BiSb3Te6 [P1], Te-site I (site 3 of 6), 1 out of 18 | r2SCAN+D3(BJ) | lattice constant a 4.325 Å | lattice constant b 7.552 Å | lattice constant c 10.64 Å | mean distance from the doped site to its 6 nearest neighbours 3.337 Å | change in volume per atom 0.874 %